amorphous In-Ga oxide (In:Ga = 1:5), Ga atom (bonded to 4 O; 3.59 Å from the defect) at interstitial H (charge -1; as a hydroxyl; nearest metals Ga at 2.5 Å, Ga at 2.5 Å, Ga at 2.6 Å, Ga at 2.6 Å and Ga at 2.9 Å) by DFT-r2SCAN (remark: not checked against measurements; a learned potential made the glass; metals trap two of the electrons, and in HSE06 such forms are almost never as stable as charge +1; includes a lasting rearrangement of the glass; without the cell's charged background, about 0.2 eV higher per unit of positive charge; with the core hole its sign may differ) => initial-state Ga 1s core-level shift (CLS) from the mean Ga binding energy in the defect-free film 0.10 eV, initial-state ΔBE(Ga 1s) vs. the same atom without the defect 0.01 eV
gallium zinc oxide (amorphous, 2 Ga per 1 Zn), Ga atom (with a share of the trapped electrons; neighbours O at 1.90, 1.92 and 1.93 Å; nearest metal Ga at 2.42 Å; 1.61 Å from the defect) at an O vacancy with one H 3.6 Å away (charge -1; as H on metal; the missing O was bonded to 2 Ga and 1 Zn; the metals nearest to the vacant site are Ga at 1.5 Å, Ga at 1.6 Å, Zn at 2.1 Å, Ga at 3.2 Å and Ga at 3.2 Å) by DFT-r2SCAN (remark: not checked against measurements; a learned potential made the glass; metals trap two of the electrons; includes a lasting rearrangement of the glass; without the cell's charged background, about 0.2 eV higher per unit of positive charge; with the core hole its sign may differ) => initial-state Ga 1s core-level shift (CLS) from the mean Ga binding energy in the defect-free film -0.16 eV, initial-state ΔBE(Ga 1s) vs. the same atom without the defect 0.14 eV
gallium zinc oxide (amorphous, 1 Ga per 1 Zn), Ga atom (bonded to 4 O; 3.82 Å from the defect) at interstitial H (charge -1; as a hydroxyl; nearest metals Zn at 2.4 Å, Ga at 2.5 Å, Ga at 2.6 Å, Zn at 2.7 Å and Ga at 3.0 Å) by DFT-r2SCAN (remark: not checked against measurements; a learned potential made the glass; metals trap two of the electrons; includes a lasting rearrangement of the glass; without the cell's charged background, about 0.2 eV higher per unit of positive charge; with the core hole its sign may differ) => initial-state Ga 1s core-level shift (CLS) from the mean Ga binding energy in the defect-free film 0.15 eV, initial-state ΔBE(Ga 1s) vs. the same atom without the defect -0.10 eV
amorphous InGaZnO4 (cooled at 270 K/ps), Ga atom (bonded to 4 O; 2.90 Å from the defect) at an O vacancy with one H 2.7 Å away (charge -1; as H on metal; the missing O was bonded to 1 In, 1 Ga and 1 Zn; the metals nearest to the vacant site are In at 1.3 Å, Ga at 1.6 Å, Zn at 2.7 Å, In at 3.1 Å and Ga at 3.4 Å) by DFT-r2SCAN (remark: not checked against measurements; a learned potential made the glass; metals trap two of the electrons, and in HSE06 such forms are almost never as stable as charge +1; without the cell's charged background, about 0.2 eV higher per unit of positive charge; with the core hole its sign may differ) => initial-state Ga 1s core-level shift (CLS) from the mean Ga binding energy in the defect-free film 0.07 eV, initial-state ΔBE(Ga 1s) vs. the same atom without the defect 0.06 eV
amorphous In-Ga-Zn oxide (In:Ga:Zn = 2:3:1), Ga atom (bonded to 4 O; 3.90 Å from the defect) at an O vacancy (charge 0; the missing O was bonded to 1 In, 1 Ga and 1 Zn; nearest metals In at 1.8 Å, Ga at 2.0 Å, Zn at 2.2 Å, In at 3.3 Å and In at 3.5 Å) by DFT-r2SCAN (remark: not checked against measurements; a learned potential made the glass; includes a lasting rearrangement of the glass; with the core hole its sign may differ) => initial-state Ga 1s core-level shift (CLS) from the mean Ga binding energy in the defect-free film 0.17 eV, initial-state ΔBE(Ga 1s) vs. the same atom without the defect -0.14 eV
amorphous Ga₂O₃, Ga atom (bonded to 5 O; 3.34 Å from the defect) at interstitial H (charge +1; as a hydroxyl; nearest metals Ga at 2.3 Å, Ga at 2.4 Å, Ga at 2.7 Å, Ga at 2.7 Å and Ga at 3.0 Å) by DFT-r2SCAN (remark: not checked against measurements; a learned potential made the glass; without the cell's charged background, about 0.2 eV higher per unit of positive charge; with the core hole its sign may differ) => initial-state Ga 1s core-level shift (CLS) from the mean Ga binding energy in the defect-free film -0.14 eV, initial-state ΔBE(Ga 1s) vs. the same atom without the defect 0.07 eV
gallium zinc oxide (amorphous, 1 Ga per 2 Zn), Ga atom (bonded to 5 O; 3.47 Å from the defect) at an O vacancy (charge 0; the missing O was bonded to 1 Ga and 2 Zn; nearest metals Ga at 1.5 Å, Zn at 1.5 Å, Zn at 2.1 Å, Ga at 3.2 Å and Zn at 3.4 Å) by DFT-r2SCAN (remark: not checked against measurements; a learned potential made the glass; with the core hole its sign may differ) => initial-state Ga 1s core-level shift (CLS) from the mean Ga binding energy in the defect-free film -0.06 eV, initial-state ΔBE(Ga 1s) vs. the same atom without the defect -0.11 eV
amorphous Ga-Zn oxide (Ga:Zn = 5:1), Ga atom (neighbours O at 1.85, 1.86 and 1.88 Å; H at 1.55 Å; nearest metal Zn at 2.98 Å; 1.55 Å from the defect) at interstitial H (charge -1; as H on metal; nearest metals Ga at 1.5 Å, Zn at 2.0 Å, Ga at 3.0 Å, Ga at 3.3 Å and Ga at 3.3 Å) by DFT-r2SCAN (remark: not checked against measurements; a learned potential made the glass; usually not the lowest form at this charge; includes a lasting rearrangement of the glass; without the cell's charged background, about 0.2 eV higher per unit of positive charge; with the core hole its sign may differ) => initial-state Ga 1s core-level shift (CLS) from the mean Ga binding energy in the defect-free film 0.09 eV, initial-state ΔBE(Ga 1s) vs. the same atom without the defect 0.28 eV
amorphous indium gallium zinc oxide with an atomic ratio of In:Ga:Zn = 1:1:2, Ga atom (neighbours O at 1.86, 1.93, 2.01 and 2.02 Å; H at 1.64 Å; nearest metal Zn at 3.11 Å; 1.64 Å from the defect) at interstitial H (charge -1; as H on metal; nearest metals Ga at 1.6 Å, In at 2.2 Å, Zn at 2.6 Å, Zn at 2.7 Å and Ga at 3.6 Å) by DFT-r2SCAN (remark: not checked against measurements; a learned potential made the glass; usually not the lowest form at this charge; includes a lasting rearrangement of the glass; without the cell's charged background, about 0.2 eV higher per unit of positive charge; with the core hole its sign may differ) => initial-state Ga 1s core-level shift (CLS) from the mean Ga binding energy in the defect-free film -0.03 eV, initial-state ΔBE(Ga 1s) vs. the same atom without the defect -0.40 eV
amorphous indium gallium zinc oxide with an atomic ratio of In:Ga:Zn = 1:4:1, Ga atom (bonded to 4 O; 3.24 Å from the defect) at an O vacancy holding one H (charge -1; as H on metal; the missing O was bonded to 3 Ga; nearest metals Ga at 1.6 Å, Ga at 1.7 Å, Ga at 2.1 Å, Ga at 3.4 Å and Ga at 3.5 Å) by DFT-r2SCAN (remark: not checked against measurements; a learned potential made the glass; metals trap two of the electrons, and in HSE06 such forms are almost never as stable as charge +1; without the cell's charged background, about 0.2 eV higher per unit of positive charge; with the core hole its sign may differ) => initial-state Ga 1s core-level shift (CLS) from the mean Ga binding energy in the defect-free film 0.18 eV, initial-state ΔBE(Ga 1s) vs. the same atom without the defect 0.08 eV
amorphous indium gallium zinc oxide with an atomic ratio of In:Ga:Zn = 3:2:1, Ga atom (bonded to 5 O; 3.79 Å from the defect) at an O vacancy holding two H (charge 0; as two H on metals; the missing O was bonded to 2 In and 2 Ga; nearest metals Ga at 1.6 Å, Ga at 1.9 Å, In at 2.9 Å, In at 3.4 Å and In at 3.5 Å) by DFT-r2SCAN (remark: not checked against measurements; a learned potential made the glass; includes a lasting rearrangement of the glass; with the core hole its sign may differ) => initial-state Ga 1s core-level shift (CLS) from the mean Ga binding energy in the defect-free film 0.01 eV, initial-state ΔBE(Ga 1s) vs. the same atom without the defect 0.44 eV